First-principles data

* LiNbO3-type TiMgO3, tin replacing magnesium (SnMg), substitution level 1/8: DD-r²SCANH calculated widest gap near the Fermi level 3.259 eV, calculated gap between filled and empty levels 2.465 eV [measured: undoped TiMgO3 (R-3): band gap 3.7 eV (298 K)]
* tetragonal Pb2AcNaS4(100) slab [I4/mmm], 14.8 Å thin film: hybrid DFT (HSE06) mean distance to the nearest neighbour 2.881 Å, distance between the film's outermost nuclei 12.00 Å, shortest distance between two atoms 2.803 Å
* monoclinic TiSnZr2Te8 [C2/m]: r²SCAN+D3(BJ) density of states within about 0.4 eV of the Fermi level 0.364 states/eV per atom, energy of mixing from Zr3TiTe8 and Sn3TiTe8 in the R-3m structure 23.12 meV/atom
* orthorhombic Mn2Li4Br7Cl [Imm2], far configuration: TPSS net spin moment of the cell 20 μB, largest spin moment on one atom 4.475 μB
* orthorhombic Zn10Au4RhIr [Cmmm]: PET-OMAD-S (machine-learned potential) volume 14.3 Å³ per atom
* In2Ga3P2Sb3 [Cm], (010) surface, 6.4 Å film: DFT (r2SCAN) calculated band gap 0.51 eV
* tetragonal Zr2Si(001) slab [I4/mmm], 7.6 Å thin film: DFT-PBEsol work function 3.29 eV
* monoclinic Sb2AsS2 [C2/m], 2D sheet, layer count 1: HISS+SOC calculated smallest direct gap 1.907 eV
* tetragonal ZrGeO4 [I4_1/a], gallium replacing zirconium (GaZr), substitution level 1/8: DFT (LDA) calculated widest gap near the Fermi level 3.389 eV, calculated gap between filled and empty levels 0.000 eV
* hexagonal Ga2S3 [P61]: DFT (LDA) (remark: doubtful: it includes the strain energy of another functional's geometry) energy of formation -0.79 eV per atom [measured: Ga2S3 (Cc): formation enthalpy -122.8 kcal/mol (298 K)]
* trigonal NbTaN [P-3m1]: MACE-MPA-0 (machine-learned potential) bulk modulus 280 GPa
* monoclinic SnHgCu2Se2Te2 [C2]: DFT-PBEsol density of states within about 0.4 eV of the Fermi level 0.158 states/eV per atom